Within r2SCAN (VASP), Sb_B at the (111) CTB in cubic boron phosphide (F-43m) (a rotation twin, charge 0) (remark: not checked against measurements; a lower structure may be missing) is found to have an E_seg at the site nearest the fault plane, negative for binding of 0.122 eV, a minimum segregation energy among sites near the fault, negative if attractive of -0.119 eV and a change in the fault energy per 1% of sites (of the B sites, estimated for a dilute random solution) of 8.3 mJ/m². One I atom captured by the Ti monovacancy in orthorhombic titanium disilicide (Fddd) (I next to 4 Ti and 10 Si, one Si atom moved from its own site to a site of Ti) was studied in r2SCAN, where its I vibrational energy ħω (lowest of three modes, frozen host lattice) equals 18 meV, its second-lowest of the three local vibrational mode energies of I (host atoms fixed) equals 20 meV and its highest of the three localised-mode energies of iodine (frozen host) equals 21 meV. An O atom (in C4H13HfN2O; bonded to H and Hf; accepting an H bond from O) of the adsorbed product of the step O-Hf(NMe2)3* + H2O → O-Hf(NMe2)2(OH)* + HNMe2 (earlier: Hf(NMe2)4 binds at O-H and loses NMe2 as HNMe2) on hydroxylated (0001) slab of hexagonal La2O3 (OH coverage: 10.0 nm⁻²) (coverage 0.83 per nm²) was studied in r2SCAN on r2SCAN+rVV10 geometries (remark: one of several forms of this termination; the surface is metastable, as it has a lower form; the product may have lower forms; a little less sure, as it converged slowly), where its Q_Bader of O (final state, incl. core-hole charge) equals -0.81 e and its screening electrons gained by the adsorbate with the core hole (Bader count, which overstates charge transfer) equals 0.19. A C atom (in C7H20NSi, which has no bond to the surface; bonded to 3 H and Si; C-Si 1.85 Å; one of 2 alike) of reacted SiMe3(NEt2) (turned into C7H20NSi (with H from the slab, with no bond to the surface)) on TiO2(001) (anatase, hydroxylated, terminal OH at 4.7 nm⁻²) (coverage 0.78 per nm²) was studied in HSE06 ΔSCF on r2SCAN+rVV10 geometries (remark: not checked against measurements; the real surface's full reconstruction is left out; other products may be lower), where its core-level C 1s binding-energy shift (relative to C bonded to 3 H and Si in gaseous SiMe3(NEt2)) equals 0.68 eV. a single Zr adatom at a B step (with a triangular microfacet) of Pt(111) was studied in PBEsol (remark: the adatom is metastable, as it's lower once it enters or rearranges the surface), where its step-foot site energy referenced to the terrace equals -1.158 eV. Within LAK on r2SCAN geometries, an O atom (bonded to 1 Ga and 3 Zn; 2.78 Å from the defect) at interstitial H (charge -1; as H on metal; nearest metals Zn at 1.8 Å, Zn at 1.8 Å, Zn at 2.5 Å, Zn at 2.7 Å and In at 3.0 Å) in a-In–Ga–Zn–O with cation ratio In:Ga:Zn = 1:1:2 (remark: such values missed their lab check; a learned potential made the glass; usually not the lowest form at this charge) is found to have a ¹⁷O QCC (C_Q) of -2.58 MHz. Within LDA, a parallel bilayer of MgBr2 on HfSe2 in AbC CaB stacking (sites lettered from the bottom, anions in capitals, strained to a common lattice) (remark: not checked against measurements) is found to have a relative energy with respect to AbC AbC stacking of 54.51 meV per unit cell, a spacing of the atomic planes bounding the van der Waals gap of 3.678 angstrom and an out-of-plane potential difference (top minus bottom, in vacuum) of 125.4 mV. Eu-substituted Pbca HfO2 (antipolar orthorhombic), Eu/(all cations) = 12.5%, compensating O vacancy site fraction = 3.12% (stress-free, one quasi-random Hf28Eu4O62 cell) was studied in r2SCAN (remark: not checked against measurements), where its energy referenced to the polar Pca21 structure equals -1.7 meV per formula unit.